{"compound": "HfO2", "space_group": "Pca21", "system": "N on O's site next to N on O's site, charge +1, spin 1/2, on the O site with 3 Hf at a mean 2.10 Å and the O site with 3 Hf at a mean 2.10 Å, about C1 symmetry, nucleus: Hf with 5 O at 2.03 to 2.19 Å and 2 N at 2.05 to 2.19 Å, 2.05 Å from the atom with the most spin", "method": "r2SCAN on HSE06 geometries", "remark": "the electron may be partly the host's own", "net spin within the atom's Voronoi cell [electrons]": -0.003}
{"compound": "an O vacancy holding one H in amorphous Sn-Zn oxide (Sn:Zn = 2:1)", "method": "r2SCAN meta-GGA", "remark": "a learned potential made the glass; not checked against measurements", "σ of the lowest single-hop Em over sites (H transfer from metal to metal, charge +1) [eV]": 0.45}
{"compound": "bare AlN(10-10)", "system": "ordered monolayer of the carboxylic acid C3H6O2 (R-COOH → RCOO* + H*, R = ethyl, H* on a surface anion), 4.32 molecules per nm², 2 per cell", "method": "rev-vdW-DF2", "remark": "this kind of calculation missed its lab check; such changes were mostly too negative", "work function shift ΔΦ on coating (vacuum-level step, excluding band bending) [eV]": -0.90}
{"compound": "V_As–2H complex near the Al2O3/As-terminated GaAs(001) interface", "system": "0.7 Å into the GaAs from interface 1, the upper As-terminated (001) face of GaAs against Al2O3", "method": "HISS", "remark": "one site in one model; a metastable level in HSE06; the same calculation in HSE06 missed its lab check", "Fermi level position above the GaAs VBM where the stable charge state changes between +1 and 0 [eV]": 1.12, "Fermi level position above the GaAs VBM where the stable charge state changes between 0 and -1 [eV]": 0.14}
{"compound": "decomposition of adsorbed cyclic CH(O)CHCHCHCH to adsorbed cyclopentadienyl and adsorbed atomic oxygen on the (111) surface of platinum", "method": "optB88-vdW//rev-vdW-DF2", "remark": "the same calculation in rev-vdW-DF2 missed its lab check", "reaction barrier measured from the adsorbed reactant [eV]": 1.07}
{"compound": "amorphous In-Ga oxide (In:Ga = 1:5)", "system": "O atom (bonded to 3 Ga; to 1 In and 3 Ga without the defect; 2.81 Å from the defect) at an O vacancy (charge +2; the missing O was bonded to 3 Ga; nearest metals Ga at 2.1 Å, Ga at 2.5 Å, Ga at 2.8 Å, Ga at 3.1 Å and Ga at 3.2 Å)", "method": "r2SCAN meta-GGA", "remark": "such values missed their lab check; a learned potential made the glass", "¹⁷O quadrupolar coupling constant C_Q [MHz]": 2.56, "EFG tensor asymmetry": 0.34}
{"compound": "RuSi (ruthenium monosilicide)", "space_group": "Pm-3m", "system": "Pd in solid solution, rich limits set by the pure elements or spontaneous vacancies, ignoring other compounds", "method": "r2SCAN meta-GGA", "remark": "not checked against measurements", "Ru-rich equilibrium activation enthalpy of interstitial diffusion, with its most stable site as the zero of energy [eV]": 7.34, "Si-rich equilibrium activation enthalpy of interstitial diffusion, with its most stable site as the zero of energy [eV]": 7.61}
{"compound": "clean Cu2O(111) slab", "system": "reaction Cu* + H(Me2amd)(g) → Cu vacancy holding 1 H + Cu(Me2amd)(g) (Me2amd = N,N'-dimethylacetamidinate) at a top Cu atom (originally bonded to 1 O), 1.24 nm² cell", "method": "rev-vdW-DF2//r2SCAN+rVV10", "remark": "r2SCAN+rVV10 missed its lab check on which materials etch; its electronic state is in doubt", "overall energy of reaction per atom etched [eV]": 2.25}
{"compound": "m-zirconium oxide", "system": "interstitial fluorine next to calcium incorporated on the zirconium sublattice, charge -3, atom: O with 3 Zr at 1.99 to 2.86 Å, 1 Ca at 2.35 Å, 1 F at 2.39 Å and 1 O at 2.43 Å, 2.3 Å from the defect", "method": "r2SCAN ΔSCF", "remark": "such values missed their lab check", "O 1s binding energy shift with respect to the corresponding site in the pristine bulk [eV]": -1.26, "O 1s XPS chemical shift vs. the mean of all oxygen sites in the defect-free crystal [eV]": -1.48, "initial-state contribution to the O 1s core-level shift relative to the same site in the perfect crystal [eV]": -1.23, "screening contribution to the O 1s binding-energy shift with respect to the corresponding site in the pristine crystal [eV]": -0.03}
{"compound": "low quartz (silicon(IV) oxide)", "system": "sulfur incorporated on the oxygen sublattice next to magnesium incorporated on the silicon sublattice, in its lowest form at each charge", "method": "DD-r2SCAN", "remark": "the supercell may bias an open shell's anisotropy; not checked against measurements", "change in formation energy per unit tensile biaxial strain in the (001) plane for charge state -1 with the Fermi level at the valence band maximum [meV/%]": -141, "strain derivative of the defect formation energy for uniaxial stress along [100] (tensile strain positive), charge state -1, EF at the VBM, minimum over defect orientations [meV/%]": -108, "max ∂E_form/∂ε for [100] uniaxial stress, tension positive, maximum taken over orientations, charge state q = -1, εF = VBM [meV/%]": 15}
{"compound": "β-gallia", "system": "rhenium incorporated on the gallium sublattice, charge +2, spin 1, on the Ga site with 6 O at a mean 2.00 Å, about C1 symmetry, nucleus: Ga with 6 O at 1.90 to 2.12 Å, 3.13 Å from the atom with the most spin", "method": "HSE06 hybrid DFT", "CQ(⁶⁹Ga) [MHz]": 17.5, "asymmetry parameter of the electric-field-gradient (EFG) tensor": 0.66, "net spin within the atom's Voronoi cell [electrons]": 0.013, "s-orbital spin population in the atom's PAW sphere [electrons]": 0.007, "p-orbital spin population in the atom's PAW sphere [electrons]": 0.006, "Nd↑ − Nd↓ in the atom's PAW sphere [electrons]": 0.002}
{"compound": "the reaction AlCl2* → AlCl* + Cl* on Al/Cu-terminated η2-CuAl(001) (axes b < c < a)", "method": "RPBE//rev-vdW-DF2", "remark": "this method puts whole depositions too far uphill", "ΔEr (each adsorbed species calculated separately) [eV]": -0.07}
{"compound": "the reaction SiH2Cl2* → SiH2Cl* + Cl* on Si-terminated Mo3Si(110) precovered with 14.8 F per nm²", "system": "1.35 nm² cell", "method": "r2SCAN+rVV10//rev-vdW-DF2", "remark": "the same calculation in rev-vdW-DF2 missed its lab check on clean surfaces' barriers; the surface itself rearranges; the layer rearranges into a lower form than its reference; it may split as it lands; the layer has a lower arrangement that the search missed; counts from the reactant's rearranged layer; the top may be too high, as its layer is in a higher form than the reactant's; may include a further rebuilding of the surface", "reaction barrier measured from the adsorbed reactant [eV]": 2.23}
{"compound": "Si30C10O55H30 model of organosilicate glass (SiCOH) with a methyl-to-silicon ratio of 1:3", "system": "reaction Si-O + HBr → Si-Br + H-O of one molecule with one Si-O bond, at the bond with the lowest transition state found", "method": "rev-vdW-DF2 on r2SCAN+rVV10 geometries", "remark": "barely checked against measurements; the glass is a bond-switching model; probably about 0.2 eV too low, to judge by coupled cluster on molecules; the attacked bond doesn't fully break", "reaction barrier measured from the molecule's most stable state beside the bond [eV]": 1.16}
{"compound": "amorphous oxide with a metal composition of In:Ga:Zn = 1:1:2", "system": "O atom (bonded to 1 In, 1 Ga and 2 Zn; 3.09 Å from the defect) at an O vacancy holding one H (charge +1; as H on metal; the missing O was bonded to 2 In and 2 Zn; nearest metals Zn at 1.7 Å, In at 2.2 Å, In at 2.5 Å, Zn at 2.7 Å and Ga at 3.2 Å)", "method": "r2SCAN meta-GGA", "remark": "not checked against measurements; a learned potential made the glass; without the cell's charged background, about 0.2 eV higher per unit of positive charge; with the core hole its sign may differ", "initial-state O 1s core-level shift (CLS) from the mean O binding energy in the defect-free film [eV]": 0.52, "change in the atom's initial-state O 1s binding energy on introducing the defect [eV]": 0.22}
{"compound": "NH2 on Ge(100)-(2×1) where every dimer carries one SH on one atom and one H on the other, the SH always on the same side of the row", "system": "coverage 0.78 per nm², intact", "method": "RPBE-D3//r2SCAN+rVV10", "remark": "not checked against measurements; at best metastable, as a reacted form is lower in r2SCAN+rVV10; a bond of the surface opens", "E_slab+ads − E_slab − E_ads,free [eV]": -1.54}
{"compound": "RhSi (rhodium monosilicide)", "space_group": "P213", "system": "B20 structure, in shear on (001) along [100], other stresses relaxed", "method": "r2SCAN meta-GGA", "Rh–Rh distance for the most elongated Rh–Rh neighbor pair under 15.8% shear strain [Å]": 3.216, "Rh–Rh distance for the most elongated Rh–Rh neighbor pair under 17.5% shear strain [Å]": 3.283, "Rh–Rh distance for the most elongated Rh–Rh neighbor pair under 18.4% shear strain [Å]": 3.324, "Rh–Rh distance for the most elongated Rh–Rh neighbor pair under 19.2% shear strain [Å]": 3.368, "Rh–Rh distance for the most elongated Rh–Rh neighbor pair under 21% shear strain [Å]": 3.569}
{"compound": "(110) facet of CuCl", "system": "top Cu atom (originally bonded to 3 Cl) carrying 1 DME (DME = 1,2-dimethoxyethane), 1.60 nm² cell", "method": "r2SCAN+rVV10", "remark": "the whole slab distorted, so it may not be the real surface", "Bader charge q of the copper atom [e]": 0.64, "total net charge on the ligands (Bader) [e]": 0.03, "Δz(Cu), outward positive [Å]": 0.38, "shortest Cu–surface bond length [Å]": 2.28, "Nb(Cu–surface), remaining": 3}
{"compound": "a Ga vacancy near the interface of pseudomorphic Al0.25Ga0.75N on GaN(0001)", "system": "4.2 Å into the GaN from interface 2, the N face, (000-1), of GaN against Al0.25Ga0.75N, at a site bonded to 4 N", "method": "TASK", "remark": "one site in one model; a metastable level in HSE06; a broken-symmetry spin state; the same calculation in HSE06 missed its lab check", "Fermi level position above the GaN VBM where the stable charge state changes between +1 and 0 [eV]": 0.07}
{"compound": "clean GaAs(111)B-(2×2) surface", "system": "reaction H2O(g) → OH* + H* (dissociative adsorption) at two atoms of one trimer (bare As and bare As), 1.66 nm² cell", "method": "r2SCAN+rVV10", "remark": "other bonds change too", "d(O-As) of the new bond, product [Å]": 1.85, "d(H-As) of the new bond, product [Å]": 1.51}
{"compound": "cobalt interstitial in amorphous Hf2Si2O5N2", "system": "mean over cells' lowest sites", "method": "PBEsol on r2SCAN geometries", "remark": "not checked against measurements; a learned potential made the glass; an electronic state is unsure", "(2+/0) thermodynamic transition level above the valence band edge [eV]": 1.38, "(0/−) thermodynamic transition level above the valence band edge [eV]": 2.21}
{"compound": "second transition state in the aqueous cleavage of the Si-N bond of Si(SiH3)2(NH2)-NHSiH3 (a cluster model of silicon-rich nitride) by F⁻", "system": "3 further explicit waters, etchant at 1 mol/L, associative path; at this point: H transfer", "method": "B3LYP-D4/C-PCM", "interatomic distance r(Si-N) for the bond to the departing group [Å]": 1.988, "modulus of the imaginary frequency ωi [1/cm]": 963}
{"compound": "β-Si3N4(0001) with 6.0 OH and 6.0 NH per nm²", "system": "etch step (*N)2(*NH)Si(OH) + HF(g) + NH3(g) → (*N)2(*NH)SiF + H2O(g) + NH3(g) (HF replacing OH, with NH3 as the proton's relay), 1.50 nm² cell", "method": "rev-vdW-DF2//r2SCAN+rVV10", "remark": "r2SCAN+rVV10 missed its lab check on barriers; a higher saddle may lie on the way; a lower path may exist; a proton is already shared or passed in the adsorbed state; the saddle covers only a later part of the step; the surface is metastable, as it has a lower form", "forward barrier from the adsorbed state [eV]": 1.43}
{"compound": "clean Ru(0001)", "system": "band of the symmetric Ga-C stretch of CH3 bonded to Ga (one mode per cell) at the reacting site after the step GaMe3 → GaMe2* + Me*, 1.0 nm² cell", "method": "rev-vdW-DF2", "remark": "not checked against measurements; the product may have lower forms", "IR intensity per cell from the dynamic dipole normal to the surface [km/mol]": 4.2}